First-principles data

DFT-HSE06 run on Mg2CdZnTe4 (Cm), +1.5% [010] uniaxial strain, lateral dimensions fixed finished: calculated smallest direct gap = 2.265 eV
DFT (LDA) run on berndtite (SnS2) (P-3m1), +1.6% [11-20] uniaxial strain, lateral dimensions fixed finished: calculated smallest direct gap = 1.511 eV; vs experimental value: unstrained SnS2 (CdI2 type, P-3m1): smallest direct gap = 2.88 eV (single crystal, forbidden direct transitions, optical absorption)
r2SCAN0 run on InVO4 (Cmcm) finished: calculated smallest direct gap = 5.754 eV
DFT-HSE06 run on Ga4PAs2Sb (R3m) finished: calculated smallest direct gap = 0.423 eV, hole mass (harmonic mean over directions) = 0.155 m_e
CAM-B3LYP+SOC run on K2InBr5 (C2) finished: calculated smallest direct gap = 6.746 eV
DD-PBE0 run on K2MgZnAs2 (P-4m2) finished: calculated smallest direct gap = 1.223 eV
GW (G0W0 from HSE06) run on B2Cl3I3 (Pm), at a pressure of 3 GPa finished: calculated smallest direct gap = 5.083 eV
vdW-DF-cx run on KCdF2Br (P4/mmm) finished: calculated smallest direct gap = 3.227 eV
WC run on BaSrTe2 (P4/mmm), under uniaxial strain of +2% in the [001] direction finished: calculated smallest direct gap = 1.624 eV
DFT-r2SCAN run on Be2Zn3CdSe2Te4 (C2), -1% uniaxial strain along [100] finished: calculated smallest direct gap = 1.771 eV
OFR2 run on NbRuAs (F-43m) finished: calculated smallest direct gap = 1.733 eV
DFT (LDA) run on InGaBP3 (Cm) finished: calculated smallest direct gap = 0.649 eV
HSEsol run on cubic diamond (C) finished: calculated smallest direct gap = 6.960 eV; vs experimental value: smallest direct gap = 7.02 eV (diamond, single crystal, 295 K, type IIb, optical)
evGW0@PBEsol run on bulk Janus 3R-MoSSe finished: calculated smallest direct gap = 2.022 eV
r2SCAN0 run on SrCaTi2N4 (P4mm) finished: calculated smallest direct gap = 2.955 eV
r2SCAN+D3(BJ)-ATM run on Ba3Lu2Se6 (I4/mmm) finished: calculated smallest direct gap = 1.529 eV